DFT results

Formula & Space group & Case & Functional & Result \\
\hline
SnHf$_{4}$S$_{10}$ & C2/m, #12 & 2D sheet, N = 2 layers & PET-OMAD-S+D3(BJ) (machine-learned potential) & cleavage energy 0.64 J m⁻² \\
BiGa$_{2}$SbO$_{8}$ & Cmmm, #65 & - & DFT (PBEsol) & calculated max. energy gap near E$_{F}$ 0.653 eV; calculated gap between the highest occupied and lowest unoccupied levels 0.000 eV \\
Ga$_{2}$Pd$_{9}$NiMn$_{2}$ & Cm, #8 & dopants on mutually distant sites & MACE-MPA-0 (machine-learned potential) & pair binding energy (negative = bound) 0.212 eV \\
Sr2Ag4In3Al & P-4m2 & neutral In-on-Ag antisite (site 1 of 3), 30-atom cell, from the pure elements & DFT (PBEsol) & ΔE$_{f}$ -0.27 eV \\